DFT results

Task: estimate the r2SCAN result for As_Si at the a-Hf0.50Si0.50/Si contact (plane 5, site 2, 4 Si neighbours, sample 2).
Answer: volume added by the dopant 4.76 Å³, energy left once the dopant is taken out 0.00085 eV and volume change left once the dopant is taken out, in size 0.35 Å³

Q: What does r2SCAN give for Se_Si at the a-Ni0.50Si0.50/Si contact (plane 2, site 2, 4 Si neighbours, sample 4)?
A: The volume added by the dopant is 6.43 Å³, the energy left once the dopant is taken out is -0.00015 eV and the volume change left once the dopant is taken out, in size is 0.15 Å³.

Q: What does r2SCAN give for phosphorus replacing silicon at site 1 (surrounded by 2 Ge and 2 Si) in atomic layer 3 of sample 12 of an amorphous Ti0.50(Si,Ge)0.50 contact on Si0.5Ge0.5?
A: The volume added by the dopant is -0.289 Å³, the energy left once the dopant is taken out is 0.00057 eV and the volume change left once the dopant is taken out, in size is 0.090 Å³.

Task: estimate the r2SCAN result for As_Ge at the a-Ti0.33(Si,Ge)0.67/Si0.5Ge0.5 interface (layer 1, site 4, neighbors: 2 Ti + 2 Ge + 1 Si, sample 2).
Answer: volume added by the dopant 1.07 Å³, energy left once the dopant is taken out -7e-05 eV and volume change left once the dopant is taken out, in size 0.11 Å³

Task: estimate the r2SCAN result for As for Si in the film (site 10, with 4 Ti and 4 Si as neighbours) at a contact of amorphous Ti0.50Si0.50 on Si, sample 6.
Answer: volume added by the dopant 1.98 Å³, energy left once the dopant is taken out 0.0016 eV and volume change left once the dopant is taken out, in size 0.24 Å³

Q: What does r2SCAN give for the P-doped a-Ti0.50Si0.50/Si contact (wide sample 5, dopant on Si site 5 in plane 1, coordination: 1 Ti + 2 Si)?
A: The volume added by the dopant is 3.27 Å³, the energy left once the dopant is taken out is -0.00034 eV and the volume change left once the dopant is taken out, in size is 0.32 Å³.

Q: What does r2SCAN give for S_Si at the a-Ti0.50Si0.50/Si contact (plane 2, site 1, 4 Si neighbours, sample 19)?
A: The volume added by the dopant is 9.16 Å³, the energy left once the dopant is taken out is 0.00019 eV and the volume change left once the dopant is taken out, in size is 0.17 Å³.

Task: estimate the r2SCAN result for Ga for Si in plane 1 (site 3, with 1 Ti and 3 Si as neighbours) at a contact of amorphous Ti0.33Si0.67 on Si, sample 4.
Answer: volume added by the dopant 3.87 Å³, energy left once the dopant is taken out 0.00095 eV and volume change left once the dopant is taken out, in size 0.22 Å³

Task: estimate the r2SCAN result for Si0.5Ge0.5 contacted by an amorphous Ti0.50(Si,Ge)0.50 film containing carbon on germanium site 3 (adjacent to 5 Ti, 1 Ge and 1 Si, sample 13).
Answer: volume added by the dopant -22.8 Å³, energy left once the dopant is taken out 0.00051 eV and volume change left once the dopant is taken out, in size 0.0077 Å³

Q: What does r2SCAN give for Sn for Si in plane 5 (site 1, with 3 Ge and 1 Si as neighbours) at a contact of amorphous Ti0.50(Si,Ge)0.50 on Si0.5Ge0.5, sample 13?
A: The volume added by the dopant is 8.16 Å³, the energy left once the dopant is taken out is 0.00016 eV and the volume change left once the dopant is taken out, in size is 0.23 Å³.

Task: estimate the r2SCAN result for Sn for Si in plane 3 (site 1, with 4 Si as neighbours) at a contact of amorphous Mo0.33Si0.67 on Si, sample 2.
Answer: volume added by the dopant 7.58 Å³, energy left once the dopant is taken out -0.0010 eV and volume change left once the dopant is taken out, in size 0.63 Å³

Task: estimate the r2SCAN result for antimony replacing silicon at site 2 (surrounded by 1 Co and 4 Si) in atomic plane 2 of sample 1 of an amorphous Co0.50Si0.50 contact on silicon.
Answer: volume added by the dopant 7.46 Å³, energy left once the dopant is taken out 0.00030 eV and volume change left once the dopant is taken out, in size 0.17 Å³

Q: What does r2SCAN give for B substituting for Si on the film side of the interface between Si and amorphous Y0.33Si0.67 (sample 4, site 1, coordinated by 1 Y and 3 Si)?
A: The volume added by the dopant is -14.4 Å³, the energy left once the dopant is taken out is 0.0024 eV and the volume change left once the dopant is taken out, in size is 0.94 Å³.

Q: What does r2SCAN give for aluminum replacing silicon at site 3 (surrounded by 1 Ti and 4 Si) in atomic plane 2 of sample 7 of an amorphous Ti0.50Si0.50 contact on silicon?
A: The volume added by the dopant is 0.803 Å³, the energy left once the dopant is taken out is 0.00078 eV and the volume change left once the dopant is taken out, in size is 0.10 Å³.

Task: estimate the r2SCAN result for Sn_Si at the a-Ti0.50Si0.50/Si contact (plane 2, site 1, 4 Si neighbours, sample 1).
Answer: volume added by the dopant 7.61 Å³, energy left once the dopant is taken out 0.00032 eV and volume change left once the dopant is taken out, in size 0.022 Å³

Q: What does r2SCAN give for In for Ge in plane 4 (site 3, with 2 Ge and 2 Si as neighbours) at a contact of amorphous Ti0.50(Si,Ge)0.50 on Si0.5Ge0.5, sample 10?
A: The volume added by the dopant is 4.31 Å³, the energy left once the dopant is taken out is 0.00085 eV and the volume change left once the dopant is taken out, in size is 0.62 Å³.

Task: estimate the r2SCAN result for B substituting for Si on the film side of the interface between Si and amorphous Ti0.33Si0.67 (sample 1, site 12, coordinated by 4 Ti and 4 Si).
Answer: volume added by the dopant -6.73 Å³, energy left once the dopant is taken out 0.0012 eV and volume change left once the dopant is taken out, in size 0.16 Å³

Q: What does r2SCAN give for interstitial Se in the amorphous film of an a-Ti0.50(Si,Ge)0.50/Si0.5Ge0.5 contact (site 3, 3 Ti, 1 Ge and 3 Si neighbors, sample 10)?
A: The volume added by the dopant is 9.70 Å³, the energy left once the dopant is taken out is 0.25 eV and the volume change left once the dopant is taken out, in size is 7.2 Å³.

Q: What does r2SCAN give for Sb for Si in plane 1 (site 2, with 1 Ti and 4 Si as neighbours) at a contact of amorphous Ti0.50Si0.50 on Si, wide sample 9?
A: The volume added by the dopant is 5.74 Å³, the energy left once the dopant is taken out is -0.046 eV and the volume change left once the dopant is taken out, in size is 2.0 Å³.

Task: estimate the r2SCAN result for Ga_Si at the a-Ni0.50Si0.50/Si contact (plane 2, site 3, 4 Si neighbours, sample 4).
Answer: volume added by the dopant -0.276 Å³, energy left once the dopant is taken out 0.0021 eV and volume change left once the dopant is taken out, in size 0.18 Å³

Task: estimate the r2SCAN result for Sb for Si in plane 4 (site 3, with 4 Si as neighbours) at a contact of amorphous Ni0.50Si0.50 on Si, sample 4.
Answer: volume added by the dopant 8.51 Å³, energy left once the dopant is taken out 0.0013 eV and volume change left once the dopant is taken out, in size 0.43 Å³

Q: What does r2SCAN give for Sb for Si in plane 4 (site 1, with 4 Si as neighbours) at a contact of amorphous Mo0.33Si0.67 on Si, sample 2?
A: The volume added by the dopant is 8.89 Å³, the energy left once the dopant is taken out is 0.022 eV and the volume change left once the dopant is taken out, in size is 0.90 Å³.

Task: estimate the r2SCAN result for C substituting for Si on the film side of the interface between Si and amorphous Ti0.50Si0.50 (sample 1, site 1, coordinated by 4 Ti and 1 Si).
Answer: volume added by the dopant -12.2 Å³, energy left once the dopant is taken out 0.00029 eV and volume change left once the dopant is taken out, in size 0.057 Å³

Task: estimate the r2SCAN result for S for Si in plane 1 (site 1, with 4 Si as neighbours) at a contact of amorphous Ni0.50Si0.50 on Si, sample 3.
Answer: volume added by the dopant 3.01 Å³, energy left once the dopant is taken out 0.00097 eV and volume change left once the dopant is taken out, in size 0.59 Å³

Task: estimate the r2SCAN result for Sb for Si in the film (site 4, with 5 Ti, 1 Ge and 1 Si as neighbours) at a contact of amorphous Ti0.50(Si,Ge)0.50 on Si0.5Ge0.5, sample 3.
Answer: volume added by the dopant 9.84 Å³, energy left once the dopant is taken out -0.00065 eV and volume change left once the dopant is taken out, in size 0.40 Å³

Q: What does r2SCAN give for the a-Ti0.50(Si,Ge)0.50/Si0.5Ge0.5 interface (wide sample 3) with S in a cavity of the amorphous film (site 1, surrounded by 1 Ti, 3 Ge and 3 Si atoms)?
A: The volume added by the dopant is 10.2 Å³, the energy left once the dopant is taken out is 0.63 eV and the volume change left once the dopant is taken out, in size is 2.7 Å³.

Q: What does r2SCAN give for Al_Si at the a-Co0.50Si0.50/Si contact (plane 4, site 1, 4 Si neighbours, sample 1)?
A: The volume added by the dopant is 1.92 Å³, the energy left once the dopant is taken out is 0.00028 eV and the volume change left once the dopant is taken out, in size is 0.025 Å³.

Task: estimate the r2SCAN result for B_Ge at the a-Ti0.50Ge0.50/Ge contact (plane 3, site 2, 4 Ge neighbours, sample 1).
Answer: volume added by the dopant -14.2 Å³, energy left once the dopant is taken out 0.00037 eV and volume change left once the dopant is taken out, in size 0.13 Å³

Task: estimate the r2SCAN result for As_Si at the a-Mo0.33Si0.67/Si contact (plane 5, site 1, 4 Si neighbours, sample 1).
Answer: volume added by the dopant 2.43 Å³, energy left once the dopant is taken out 0.0012 eV and volume change left once the dopant is taken out, in size 0.020 Å³

Q: What does r2SCAN give for Ga substituting for Ge in an amorphous Ti0.62(Si,Ge)0.38 contact film on Si0.5Ge0.5 (sample 4, site 6, 7 Ti and 2 Si neighbors)?
A: The volume added by the dopant is 0.532 Å³, the energy left once the dopant is taken out is 0.00043 eV and the volume change left once the dopant is taken out, in size is 0.19 Å³.

Task: estimate the r2SCAN result for P_Si at the a-Pt0.50Si0.50/Si contact (plane 4, site 1, 4 Si neighbours, sample 3).
Answer: volume added by the dopant -0.358 Å³, energy left once the dopant is taken out 0.00018 eV and volume change left once the dopant is taken out, in size 0.11 Å³

Task: estimate the r2SCAN result for S substituting for Ge on the film side of the interface between Ge and amorphous Ni0.50Ge0.50 (sample 3, site 2, coordinated by 2 Ni and 3 Ge).
Answer: volume added by the dopant -3.85 Å³, energy left once the dopant is taken out 0.00065 eV and volume change left once the dopant is taken out, in size 0.045 Å³